{"compound": "ScAl2MoO6", "space_group": "R-3m", "system": "temperature: 300, grain: 20", "method": "r²SCAN+U", "share of the heat-carrying phonons' scattering that is by four-phonon collisions at 300 K by the Boltzmann equation in r2SCAN+U [%]": 11.4, "free path beyond which half of the heat is carried at 300 K by the Boltzmann equation in r2SCAN+U [nm]": 42.5}
{"compound": "CoSnNb2O8", "space_group": "C2/m", "method": "HSE06, on the structure from r²SCAN+U", "electronic permittivity": 4.77}
{"compound": "Ti(TeO3)2", "space_group": "P21/c", "method": "r²SCAN+rVV10", "volume [Å³/atom]": 16.3}
{"compound": "Ta2W2O11", "space_group": "C2", "method": "r²SCAN+U", "bulk modulus [GPa]": 187}
{"compound": "(NO)(B2F7)", "space_group": "P21", "system": "(111) slab", "method": "r²SCAN+rVV10", "remark": "may be polar", "surface energy [J/m2]": 0.22}
{"compound": "Li3BC2", "space_group": "Cm", "method": "r²SCAN", "least plasma energy over polarisations [eV]": 2.30, "ratio of the second-greatest to the greatest of the three principal plasma energies": 0.99, "share of sunlight that a flat surface absorbs [%]": 32, "transmittance of daylight through a film 10 nm thick [%]": 88, "plasmonic quality −ε1/ε2 at 633 nm": 5.56, "reflectance at 633 nm [%]": 68}
{"compound": "Cu2InGaO4", "space_group": "P-3m1", "method": "HSE", "volume [Å³/atom]": 12.3}
{"compound": "CsRbMgCd2Te4", "space_group": "P212121", "method": "r²SCAN+rVV10", "shear modulus [GPa]": 5, "Young's modulus [GPa]": 15}
{"compound": "CuS", "space_group": "R-3m", "system": "spin-orbit: if heavy", "method": "r²SCAN", "logarithmic mean energy of the phonons that couple [meV]": 11.1, "London penetration depth without defects in r2SCAN, with any correction for spin-orbit coupling [nm]": 56, "coherence length without defects in r2SCAN, with any correction for spin-orbit coupling [nm]": 232, "spread of the superconducting gap over the Fermi surface in r2SCAN, with any correction for spin-orbit coupling [%]": 39, "product of λ and the phonons' mean square energy in r2SCAN, with any correction for spin-orbit coupling [meV²]": 208}
{"compound": "BiCu2O4", "space_group": "I-4", "method": "r²SCAN+U", "volume [Å³/atom]": 11.2}
{"compound": "pyrite-type MgTe2", "space_group": "Pa-3", "method": "r²SCAN+rVV10", "density [g/cm³]": 5.31, "energy above competing phases [meV/atom]": -30, "cohesive energy [eV/atom]": 2.99}
{"compound": "GeSi7C8", "space_group": "Pmm2", "system": "carriers: both", "method": "a model fitted to full electron-phonon transport (PBEsol, on bands fitted to HSE06's)", "best power factor with electrons, as a mean over directions, by a model fitted to full matrix elements [μW/(cm K²)]": 110}
{"compound": "WO3", "space_group": "R3c", "experimental value": "WO3 (P21/c): density = 7.3 g/cm³, cohesive energy = 2439.8 kJ/mol (enthalpy of atomisation at 298.15 K)", "method": "r²SCAN", "density [g/cm³]": 7.13, "energy above competing phases [meV/atom]": 10, "cohesive energy [eV/atom]": 6.43}
{"compound": "ScTi3B6C", "space_group": "R3m", "method": "phonons alone in r²SCAN, at 300 K", "mean free path of electrons at 300 K in r2SCAN [nm]": 19.9}
{"compound": "ZrNb2", "space_group": "P63/mmc", "method": "r²SCAN with the coupling to phonons", "Sommerfeld coefficient γ in r2SCAN, with any correction for spin-orbit coupling [mJ/(mol K²)]": 18.45}
{"compound": "AgAuGa2Te4", "space_group": "I-42m", "method": "r²SCAN+rVV10", "magnetic moment [μB/atom]": 0.00}
{"compound": "ScS", "space_group": "P63/mmc", "system": "spin-orbit: if heavy", "method": "r²SCAN", "resistivity at 300 K of a square wire 8 nm wide in r2SCAN, with any correction for spin-orbit coupling [μΩ cm]": 27.3}
{"compound": "WReSi2", "space_group": "P-6m2", "method": "r²SCAN", "formation energy [eV/atom]": -0.12}
{"compound": "La3Ti2Ge2Si2N11", "space_group": "Pba2", "method": "r²SCAN", "density [g/cm³]": 5.12, "cohesive energy [eV/atom]": 5.82}
{"compound": "NaCaMgAlS4", "space_group": "Pc", "system": "(010) surface", "method": "r²SCAN", "ionization potential [eV]": 5.75}
{"compound": "PbAs2O6", "space_group": "P63/mcm", "system": "temperature: 300", "method": "r²SCAN", "lattice thermal conductivity in its best direction at 300 K by the Boltzmann equation in r2SCAN [W/(m K)]": 11.88, "mean lattice thermal conductivity with one isotope of each element at 300 K by the Boltzmann equation in r2SCAN [W/(m K)]": 9.32, "share of the heat-carrying phonons' scattering that is by four-phonon collisions at 300 K by the Boltzmann equation in r2SCAN [%]": 5.6, "free path beyond which half of the heat is carried at 300 K by the Boltzmann equation in r2SCAN [nm]": 15.5, "lattice thermal conductivity along a at 300 K by the Boltzmann equation in r2SCAN [W/(m K)]": 11.88, "lattice thermal conductivity along b at 300 K by the Boltzmann equation in r2SCAN [W/(m K)]": 11.88}
{"compound": "K5(O2)Br3", "space_group": "C2/m", "method": "HSE", "calculated band gap [eV]": 3.10}
{"compound": "Na2Au2Zn", "space_group": "I4/mmm", "method": "GGA-PBEsol", "magnetic moment [μB/atom]": 0.00}
{"compound": "Ta2AgB3", "space_group": "Pmmn", "method": "Meep, on r²SCAN+rVV10", "contrast of the mask's dense lines [%]": 96.5, "mask's difference in best focus between two pitches [nm]": 5.8}